{"compound": "B2Rh3Y", "space_group": "P6/mmm, no. 191", "method": "DFT (PBEsol)", "volume per atom [A^3/atom]": 13}
{"compound": "LuScTi2O7", "space_group": "C2", "method": "DFT-LDA", "remark": "doubtful: it includes the strain energy of another functional's geometry", "excess enthalpy over a mechanical mixture of C2/m Lu2Ti2O7 and C2/m Sc2Ti2O7 [meV/atom]": 2.117}
{"compound": "CHf2N", "space_group": "Pmma, no. 51", "method": "r2SCAN+SOC", "formation energy per atom [eV per atom]": -1.4}
{"compound": "Ga8Ni3Pd", "space_group": "Pm-3m, no. 221", "method": "LDA (VWN)", "remark": "doubtful", "electronic DOS in a window of about ±0.4 eV centered on the Fermi energy [states/eV per atom]": 0.360}